Computed values

Q: What does rev-vdW-DF2 give for the transition state for diffusion of P into the Al-terminated γ-TiAl(110) surface (indices of the four-atom cell, 1.5 P atoms/nm², between its most stable site on the surface and that up to 2.15 Å deep) (remark: the saddle leads to a state with a displaced host atom)?
A: The largest atomic displacement in the host lattice is 2.48 Å and the lattice distortion energy of the host is 2.92 eV.